We ran r2SCAN meta-GGA on CeCo2Si2 [I4/mmm] and found that its largest atomic moment is 0.73 μB, its magnetisation is 0.07 T and its size of the spin polarisation at Fermi level is 12 %. We ran r2SCAN meta-GGA on AlCuLi$_{2}$ [F-43m] and found that its shear modulus is 37 GPa and its Young's modulus is 91 GPa. When Fe$_{4}$LaRbAs$_{4}$ [P4/mmm] is calculated with r2SCAN meta-GGA, the largest atomic moment is 2.83 μB, the magnetisation is 0.00 T, the size of the spin polarisation at Fermi level is 0.00 % and the lead of parallel spins over the best other order is -175 meV per magnetic atom. When a (110)-oriented α-WSi$_{2}$ surface is calculated with r2SCAN+rVV10, the surface energy is 2.74 J/m2. When In$_{2}$GeSe$_{4}$ [C2/m] is calculated with r2SCAN meta-GGA, the density is 5.78 g/cm³, the energy above competing phases is 80 meV/atom and the cohesive energy is 3.18 eV/atom. When CoTbSi [Pnma] is calculated with r2SCAN meta-GGA, the formation energy is -0.67 eV/atom. When rock-salt MgS [Fm-3m] is calculated with r2SCAN meta-GGA, the binding energy of a hydrogen-like donor is 29.4 meV, the orbital radius of a hydrogen-like donor is 16.6 Å and the static permittivity that screens a point charge is 14.5. We ran r2SCAN meta-GGA on a (001)-oriented AlPt$_{4}$Fe$_{3}$ surface [Pmmm] and found that its surface energy is 2.08 J/m2. When TeSeO4 [Cc] is calculated with HSE06 hybrid DFT, the computed least direct gap is 4.25 eV and the computed band gap with spin-orbit coupling is 3.99 eV. We ran r2SCAN meta-GGA on Zn$_{11}$Ca [I4$_{1}$/amd] and found that its density is 6.78 g/cm³, its energy above competing phases is 3 meV/atom, its cohesive energy is 1.72 eV/atom and its states at Fermi level is 0.17 per eV per atom. When Bi$_{2}$RhY$_{6}$ [P-62m] (non-spin-polarized) is calculated with r2SCAN meta-GGA, the density is 6.88 g/cm³, the cohesive energy is 4.58 eV/atom and the states at Fermi level is 1.268 per eV per atom. We ran r2SCAN meta-GGA on Al$_{18}$Ni$_{9}$Mn$_{8}$W [C2/m] and found that its magnetic moment is 0.66 μB/atom.